When a free-standing 0.64 nm thick (001) film of TiSi2 (Fddd) (with a the shortest axis and c the longest, 3 atomic layers, with 5.1 H atoms/nm² adsorbed in an ordered layer on the top face, 300 K, current along [100]) is calculated with PBEsol on rescaled r²SCAN geometries (remark: not checked against measurements), the ballistic conductance per width is 3.40 G₀/nm, the ballistic conductance per cross-sectional area is 0.414 ×10¹⁵ S/m², the ratio to the bulk's ballistic conductance per area is 0.616, the ratio to the bulk's conductivity (at the same constant relaxation time) is 0.320 and the ratio to the clean film's ballistic conductance (along the same crystal direction) is 0.666. When an unsupported (110) film with a thickness of 0.75 nm, made of cubic cobalt disilicide (#225) (thickness: 4 atomic layers, top-side adsorbate: ordered N at 5 atoms/nm², temperature: 300 K, transport direction: [001]) is calculated with r2SCAN (remark: not checked against measurements), the ballistic conductance per width (Fermi level shifted by -0.2 eV) is 4.57 G₀/nm, the ballistic conductance per width (Fermi level shifted by -0.1 eV) is 5.02 G₀/nm, the ballistic conductance per width (Fermi level shifted by +0.1 eV) is 4.36 G₀/nm and the ballistic conductance per width (Fermi level shifted by +0.2 eV) is 4.27 G₀/nm. When an unsupported (111) film with a thickness of 1.9 nm, made of cubic elemental silver (#225) (8 atomic layers thick, [10-1] transport direction, T = 300 K) is calculated with RPBE on rescaled r²SCAN geometries (remark: not checked against measurements), the ballistic conductance per width is 21.6 G₀/nm, the ballistic conductance per cross-sectional area is 0.860 ×10¹⁵ S/m², the ratio to the bulk's ballistic conductance per area is 0.992 and the ratio to the bulk's conductivity (at the same constant relaxation time) is 0.961. When an unsupported (100) film with a thickness of 1.07 nm, made of cubic copper (#225) (6 atomic layers thick, [011] transport direction, T = 300 K) is calculated with r2SCAN (remark: not checked against measurements), the ballistic conductance per width is 15.8 G₀/nm, the ballistic conductance per cross-sectional area is 1.14 ×10¹⁵ S/m², the ratio to the bulk's ballistic conductance per area is 0.971 and the ratio to the bulk's conductivity (at the same constant relaxation time) is 0.861. When an unsupported (110) film with a thickness of 0.64 nm, made of cubic IrAl (#221) (3 atomic layers thick, [1-10] transport direction, T = 300 K) is calculated with PBEsol + non-self-consistent spin-orbit coupling on rescaled r²SCAN geometries (remark: not checked against measurements), the ballistic conductance per width (Fermi level shifted by -0.2 eV) is 5.41 G₀/nm, the ballistic conductance per width (Fermi level shifted by -0.1 eV) is 5.28 G₀/nm, the ballistic conductance per width (Fermi level shifted by +0.1 eV) is 5.11 G₀/nm and the ballistic conductance per width (Fermi level shifted by +0.2 eV) is 5.33 G₀/nm. We ran RPBE on rescaled r²SCAN geometries on an unsupported (100) film with a thickness of 0.33 nm, made of orthorhombic titanium monosilicide (#62) (4-atomic-layer slab, both surfaces Ti-terminated, unrelaxed spacing of 0.86 Å to the subsurface Si layer, T = 300 K, transport along [001]) (remark: not checked against measurements; very sensitive to the Fermi level) and found that its ballistic conductance per width is 0.835 G₀/nm, its ballistic conductance per cross-sectional area is 0.197 ×10¹⁵ S/m², its ratio to the bulk's ballistic conductance per area is 0.838 and its ratio to the bulk's conductivity (at the same constant relaxation time) is 0.520. When an unsupported (110) film with a thickness of 1.8 nm, made of cubic platinum (#225) (13 atomic layers thick, [1-10] transport direction, T = 300 K) is calculated with PBEsol + non-self-consistent spin-orbit coupling (remark: not checked against measurements), the ballistic conductance per width (Fermi level shifted by -0.2 eV) is 32.4 G₀/nm, the ballistic conductance per width (Fermi level shifted by -0.1 eV) is 32.5 G₀/nm, the ballistic conductance per width (Fermi level shifted by +0.1 eV) is 29.2 G₀/nm and the ballistic conductance per width (Fermi level shifted by +0.2 eV) is 27.8 G₀/nm. When an unsupported (100) film with a thickness of 3.1 nm, made of cubic gold (#225) (15 atomic layers thick, [001] transport direction, T = 300 K) is calculated with PBEsol on rescaled r²SCAN geometries (remark: not checked against measurements), the ballistic conductance per width (Fermi level shifted by -0.2 eV) is 32.4 G₀/nm, the ballistic conductance per width (Fermi level shifted by -0.1 eV) is 32.5 G₀/nm, the ballistic conductance per width (Fermi level shifted by +0.1 eV) is 33.8 G₀/nm and the ballistic conductance per width (Fermi level shifted by +0.2 eV) is 34.5 G₀/nm. We ran r2SCAN on a free-standing 1.89 nm thick (110) film of RhAl (Pm-3m) (9 atomic layers, 300 K, current along [001]) (remark: not checked against measurements) and found that its ballistic conductance per width (Fermi level shifted by -0.2 eV) is 11.9 G₀/nm, its ballistic conductance per width (Fermi level shifted by -0.1 eV) is 12.4 G₀/nm, its ballistic conductance per width (Fermi level shifted by +0.1 eV) is 13.1 G₀/nm and its ballistic conductance per width (Fermi level shifted by +0.2 eV) is 14.0 G₀/nm. When an unsupported (10-10) film with a thickness of 0.74 nm, made of hexagonal vanadium disilicide (#180) (11 atomic planes thick, silicon outermost on each side, initially 0.64 Å from the silicon plane beneath, conduction along [1-210] at 300 K) is calculated with RPBE on rescaled r²SCAN geometries (remark: not checked against measurements), the ballistic conductance per width (Fermi level shifted by -0.2 eV) is 3.68 G₀/nm, the ballistic conductance per width (Fermi level shifted by -0.1 eV) is 3.25 G₀/nm, the ballistic conductance per width (Fermi level shifted by +0.1 eV) is 2.80 G₀/nm and the ballistic conductance per width (Fermi level shifted by +0.2 eV) is 3.62 G₀/nm. When a free-standing 0.72 nm thick (100) film of NiAl (Pm-3m) (5 atomic layers, both faces Al-terminated, with 6.1 Cl atoms/nm² adsorbed in an ordered layer on the top face, 300 K, current along [011]) is calculated with r2SCAN (remark: not checked against measurements), the ballistic conductance per width (Fermi level shifted by -0.2 eV) is 8.91 G₀/nm, the ballistic conductance per width (Fermi level shifted by -0.1 eV) is 8.05 G₀/nm, the ballistic conductance per width (Fermi level shifted by +0.1 eV) is 8.61 G₀/nm and the ballistic conductance per width (Fermi level shifted by +0.2 eV) is 9.24 G₀/nm. When an unsupported (100) film with a thickness of 1.72 nm, made of tetragonal tantalum arsenide (#109) (10 atomic layers thick, [001] transport direction, T = 300 K) is calculated with PBEsol + non-self-consistent spin-orbit coupling on rescaled r²SCAN geometries (remark: not checked against measurements), the ballistic conductance per width is 1.76 G₀/nm, the ballistic conductance per cross-sectional area is 0.0796 ×10¹⁵ S/m², the ratio to the bulk's ballistic conductance per area is 4.08 and the ratio to the bulk's conductivity (at the same constant relaxation time) is 2.08.